DFT results

[r²SCAN on HSE06 geometries] theta-alumina (C2/m), H interstitial defect next to a H interstitial defect (H_i–H_i), charge -1, spin 1/2, about C1 symmetry, nucleus: O with 3 Al at 1.76 to 1.83 Å, 2.53 Å from the atom with the most spin (remark: this charge is never the stable one): CQ(¹⁷O) = 3.48 MHz, integrated spin magnetization in the atom's Voronoi volume = 0.039 electrons
[r²SCAN on HSE06 geometries] monoclinic zirconia (P21/c), Zn dopant on a Zr site (Zn_Zr), charge -1, spin 1/2, about C1 symmetry, nucleus: O with 2 Zr at 2.08 to 2.13 Å and 1 O at 2.39 Å, with the most spin (remark: this charge is never the stable one): CQ(¹⁷O) = -12.0 MHz, integrated spin magnetization in the atom's Voronoi volume = 0.693 electrons
[r²SCAN on HSE06 geometries] ferroelectric orthorhombic hafnium oxide, Si dopant on a Hf site next to a Si dopant on a Hf site (Si_Hf–Si_Hf), charge -1, spin 1/2, about C1 symmetry, nucleus: O with 3 Hf at 2.07 to 2.12 Å, 2.85 Å from the atom with the most spin (remark: this charge is never the stable one; the electron may be partly the host's own): CQ(¹⁷O) = 1.64 MHz, integrated spin magnetization in the atom's Voronoi volume = 0.068 electrons
[r²SCAN on HSE06 geometries] HZO (HfZrO4) (Pc), Y dopant on a Hf site next to a Ta dopant on a Hf site (Y_Hf–Ta_Hf), polar orthorhombic phase, Hf and Zr in alternate (001) planes, charge +1, spin 1/2, about C1 symmetry, nucleus: O with 2 Hf at 2.12 to 2.21 Å, 1 Zr at 2.28 Å and 1 O at 2.33 Å, with the most spin (remark: a lower, rearranged state exists): CQ(¹⁷O) = -7.69 MHz, integrated spin magnetization in the atom's Voronoi volume = 0.506 electrons